First-principles data

[DFT (PBEsol)] VPt4 [I4/m]: calculated bandgap energy = 0.00 eV
[HSE06 hybrid DFT] Hf2ZnN [Cmcm]: calculated bandgap energy = 0.00 eV
[HSE06+D3] ordered Zr0.5Ti0.5SeHBr [R3m], (1,1) superlattice: calculated bandgap energy = 1.98 eV
[AM05] La2FeRuGe2 [P21/m], (2,2) superlattice: calculated bandgap energy = 0.00 eV
[r2SCAN+rVV10] In2As2TeSSe4 [P3m1], 2 + 2 superlattice: calculated bandgap energy = 0.18 eV
[N12-SX] scandium sesquiselenide, free-standing 2D crystal, two monolayers stacked with a 180° twist, selenium above deeper-lying selenium: calculated bandgap energy = 2.29 eV
[r2SCAN meta-GGA] SrSbO2Cl [P21/m]: calculated bandgap energy = 3.82 eV
[CAM-B3LYP] Cu2InAlS2Se2 [P1]: calculated bandgap energy = 4.40 eV
[sX-LDA] SnAt2, free-standing 2D crystal, bilayer, 0° twist, At atop Sn: calculated bandgap energy = 1.89 eV
[HSE06 hybrid DFT] WBC [P2/m], (1,1) superlattice: calculated bandgap energy = 0.00 eV
[r2SCAN-L] ScZrN2 [P4/mmm]: calculated bandgap energy = 0.00 eV
[r2SCAN-L] ReAlSi [P4/nmm]: calculated bandgap energy = 0.54 eV
[evGW@r2SCAN] germanium(IV) selenide [I-42d]: calculated bandgap energy = 3.22 eV; vs expt.: GeSe2 (amorphous): optical gap 2.2 eV (optical absorption)
[HSE06 hybrid DFT] ordered VSi0.5Ge0.5O2 [R-3m], (1,1) superlattice: calculated bandgap energy = 0.00 eV
[HSE06 hybrid DFT] La4Au3Ga [Pmm2]: calculated bandgap energy = 0.00 eV
[TM] L12 Pt3Ag [Pm-3m]: calculated bandgap energy = 0.00 eV